Computed values

LaAg<sub>2</sub>Sn(10-10) (P6<sub>3</sub>/mmc, #194), film thickness 12.4 Å
functional: hybrid DFT (HSE06)
electron work function: 3.13 eV

HfTiV<sub>2</sub>N<sub>4</sub>(11-20) (R3m, #160), film thickness 4.5 Å
functional: DFT (r2SCAN)
electron work function: 3.40 eV

TiV<sub>4</sub>Pt<sub>5</sub>(110) (P4/mmm, #123), film thickness 7.6 Å
functional: optB88-vdW
electron work function: 4.80 eV

Mg2Ir3Sb, (10-10) film, about 8 Å thick (on the ordered crystal's own axes), with In for the outermost Mg
functional: HSEsol
remark: doubtful
electron work function: 4.51 eV